HSE06 predicts that a neutral Li-site vacancy (VLi) in Na-Li-La-Bi compound NaLi2LaBi2 (C2/m) (24-atom supercell) has a calculated largest spacing between adjacent energy levels near the Fermi level of 0.451 eV and a calculated E_gap (HOMO-LUMO) of 0.000 eV. HSE06 predicts that the (11-20) surface of TaMoN2 (tantalum molybdenum nitride) (P-3m1) (film thickness 8.6 Å) (remark: doubtful: it includes the strain energy of another functional's geometry) has a specific surface energy of 2.63 J m-2. HSE12 predicts that a neutral S self-interstitial (S_i) in NbWMoS6 (niobium tungsten molybdenum sulfide) (P3m1) (36-atom supercell) (remark: doubtful: the cell, or its vacuum, may be too small for this result) has a density of states within about 0.4 eV of the Fermi energy of 0.197 states/eV per atom. PET-OMAD-S (machine-learned potential) predicts that the Sc-Ir-Rh-Sn compound Sc3IrRh2Sn3 (P-62m) has a lowest zone-centre optic mode frequency (negative when imaginary) of 98.30 cm⁻¹.